4H-SiC (P63mc), interstitial Au, 4H polytype, charge 0, spin 1/2, about C1 symmetry, nucleus: Si with 4 C at 1.81 to 1.90 Å, 2.69 Å from the atom with the most spin by r2SCAN on HSE06 geometries (remark: this charge is never the stable one; the isotropic part lacks core polarization) -> isotropic ²⁹Si hyperfine parameter A_iso -17.4 MHz, anisotropic ²⁹Si hyperfine constant b (A∥ = a + 2b) -0.52 MHz
alpha-quartz SiO2 (P3221), Ga(Si)-Sn(Si) complex, charge 0, spin 1/2, about C1 symmetry, nucleus: Si with 4 O at 1.59 to 1.62 Å, 3.34 Å from the atom with the most spin by HSE (remark: the isotropic part lacks core polarization) -> isotropic ²⁹Si hyperfine parameter A_iso 0.88 MHz, anisotropic ²⁹Si hyperfine constant b (A∥ = a + 2b) -0.39 MHz